Computed values

Si–C scission (cluster: Si(OH)3-CH3, model for: low-k SiCOH, etchant: aq. F⁻), extra explicit waters: 4, etchant: 1 M, mechanism: associative by LC-ωPBE-D3(BJ)/SMD//B3LYP-D4 (remark: this method missed its lab check) → Gibbs energy barrier at 25 °C (largest rise from the reactants or any minimum reached first) 173.6 kJ/mol, log10 of the Eyring rate per bond in s⁻¹ (25 °C, 1 mol/L of etchant) -17.6